Al7As4Sb3 [R3], uniaxially strained by +0.8% along [0001]; LAK; CBM effective mass 0.35 m_e
Ni3CoTi4 [Cm], Cm ordering, 25% unlike pairs; RPA@r²SCAN; relative energy taking the Cm atomic ordering with 50% unlike-species pairs as zero 1.771 meV per atom
tetragonal calcium titanate [I4/mcm], +2.4% uniaxial deformation along [100], cell otherwise fixed; DFT-HSE06; mean distance to the closest neighbouring atom 2.049 Å; shortest Ca nearest-neighbour distance 2.459 Å; distance from Ca to its farthest first-shell neighbor 2.745 Å
NbSnS2Se2 [P-3m1], +0.5% biaxial strain in the (0001) plane; r²SCAN+D3(BJ); volume 22.5 Å3/atom
Ta3Ir2PdGaAlIn [Pm], +1.5% uniaxial strain along [001], other dimensions held; DFT-r2SCAN; density of electronic states g(E) within roughly 0.2 eV on either side of the Fermi level 0.433 states/eV per atom; E_strained − E_unstrained 3.470 meV per atom; axial stress under uniaxial loading (tensile positive) 4.619 GPa
AgMn2Sc3 [P4/mmm]; PET-OMat-S (machine-learned potential); E_form -0.07 eV per atom
CsCl-type yttrium antimonide; rMS-RPBEl; density of electronic states g(E) within roughly 0.2 eV on either side of the Fermi level 0.797 states/eV per atom
Ga2Te5 [I4/m], +1.12% shear strain between [001] and [100]; DFT-PBEsol (remark: doubtful); mh* (harmonic average over directions) 0.286 m_e
ordered MnCo2Si0.5Ge0.5 [P4/mmm], under biaxial strain of -1% in the (001) plane; MACE-MPA-0 (machine-learned potential); volume 11.3 Å3/atom
InAlTe2 [Cm], -1.5% uniaxial strain along [100]; DFT-HSE06; calculated smallest direct gap 1.011 eV; E_strained − E_unstrained 0.960 meV per atom; axial stress under uniaxial loading (tensile positive) -0.638 GPa
CoPtMo [P2_1/m]; DFT-r2SCAN; density of electronic states g(E) within roughly 0.2 eV on either side of the Fermi level 0.649 states/eV per atom; near-EF spin polarization -22.52 %; largest local spin magnetic moment μ_spin 1.327 μB
Sc3Ra2BaSi3H3 [R3]; PET-MAD-S 1.6 (machine-learned potential); G_Hill 17.48 GPa; modulus of elasticity (Hill average) 45.41 GPa; C11 86.92 GPa; C12 49.88 GPa; C13 27.81 GPa; C33 29.41 GPa
V2NbZrGe2 [P4mm]; PET-OMat-S (machine-learned potential) (remark: without LO-TO splitting); maximum zone-center phonon frequency (no LO-TO splitting) 302 cm^-1
Cs2RbZn12As9 [Cmmm]; PET-MAD-S 1.6 (machine-learned potential); G_Hill 23.49 GPa; modulus of elasticity (Hill average) 58.34 GPa; Poisson's ratio (Voigt–Reuss–Hill average) 0.242; longitudinal wave speed cL in a polycrystal 3.551 km/s; isotropic aggregate VS 2.072 km/s; θD^el 241.0 K
MnFe3PtNi [Pmm2]; HSE12; density of electronic states g(E) within roughly 0.2 eV on either side of the Fermi level 0.218 states/eV per atom; near-EF spin polarization -17.81 %; largest local spin magnetic moment μ_spin 3.772 μB
Mo5WN3 [P3m1], under biaxial strain of +1% in the (0001) plane; DFT-r2SCAN; out-of-plane strain ε⊥ for the (0001) orientation -0.797 %